## HCHO(ads) on NiSi(111) with Ni/Si termination
rev-vdW-DF2 results
remark: this method missed its lab check on binding energies
adsorption Gibbs free energy ΔG_ads(T, p) at T = 200 °C and p = 10 Pa, harmonic approximation: -0.91 eV
adsorption Gibbs free energy ΔG_ads(T, p) at T = 300 °C and p = 10 Pa, harmonic approximation: -0.65 eV
adsorption Gibbs free energy ΔG_ads(T, p) at T = 400 °C and p = 10 Pa, harmonic approximation: -0.39 eV

## amorphous In-Ga-Zn-O (In:Ga:Zn = 1:1:2), O atom (bonded to 2 In, 1 Ga and 1 Zn; 3.72 Å from the defect) at interstitial H (charge -1; as a hydroxyl; nearest metals Ga at 2.3 Å, Zn at 2.4 Å, Zn at 2.5 Å, Ga at 2.6 Å and In at 2.8 Å)
LAK on r2SCAN geometries results
remark: such values missed their lab check; a learned potential made the glass; metals trap two of the electrons, and in HSE06 such forms are almost never as stable as charge +1; includes a lasting rearrangement of the glass
¹⁷O quadrupolar coupling constant C_Q: -2.62 MHz

## layer of adsorbed PF₃ on Mo/Si-terminated tetragonal MoSi₂(110), simulation cell of 1.25 nm² in the surface plane
RPBE//rev-vdW-DF2 results
remark: not checked against measurements
mean adsorption energy per adsorbate at 5.6 per nm² (negative values mean binding): -0.92 eV

## alpha-Al₂O₃ [R3̄c], Al vacancy defect (Vac_Al), M_tot = 2 μ_B at q = +1, M_tot = 3 μ_B at q = 0, metastable state at q = +1
hybrid DFT (HSE06) results
remark: may be a broken-symmetry spin state; the spin is unsure; such barriers missed their lab check, and real ones can be far lower
classical hole capture barrier at charge 0 from the configuration coordinate diagram: 0.01 eV
nonradiative hole capture barrier in the Marcus approximation, charge state 0 before capture: 0.00 eV

## NH₂/NH₃-terminated AlN(0001), with NH₂ on 3/4 and NH₃ on 1/4 of the topmost Al atoms, reaction N-H* + MoOCl4 → N-MoCl4(OH)*, in-plane cell area 1.00 nm², pressure of the gas 10 Pa
transition-state theory on HSE06-D3(BJ)//r2SCAN+rVV10 results
remark: r2SCAN+rVV10 missed its lab check on sticking probabilities; an electron probably moves on adsorption; its electronic state is in doubt; other bonds change too; the adsorbed molecule is an ion; the polar slab has an unscreened field; with estimated vibrations
decadic logarithm of the rate coefficient in s⁻¹ for reaction out of the adsorbed state at 250 °C: 4.5

## cubic Sc₂O₃ [Ia3̄], interstitial B (Bᵢ) diffusion, path: the lowest for long-range travel, charge +3
DFT-PBEsol results
remark: a rival form or path lies close; not checked against measurements
lowest principal component of the activation elastic dipole tensor, transition state minus the orientation average of the ground state (positive if the crystal expands): -10.9 eV
ΔP2 (ΔP1 ≤ ΔP2 ≤ ΔP3), principal values of the saddle-point elastic dipole minus the orientation-averaged ground-state dipole, positive = expansive: 1.0 eV
highest principal value of the activation elastic dipole tensor (saddle point minus orientation-averaged ground state, positive for expansion): 1.4 eV

## HfZrO₄ [Pc], Hf-site Si (Si_Hf), polar orthorhombic phase, Hf and Zr in alternate (001) planes, charge +1, spin 1/2, about C1 symmetry, nucleus: Zr with 7 O at 2.03 to 2.27 Å, 3.73 Å from the atom with the most spin
DD-PBE0 on HSE06 geometries results
quadrupole interaction constant eQV_zz/h for zirconium-91: -28.5 MHz
Voronoi spin population of the atom: -0.001 electrons

## gaseous 4-NCC6H4NH2, name: 4-aminobenzonitrile
ωB97M-V//ωB97X-D3(BJ) results
remark: more diffuse functions might bind the anion more; the ion is at best metastable; a dipole-bound anion wouldn't show in this basis
adiabatic electron affinity (AEA): -0.24 eV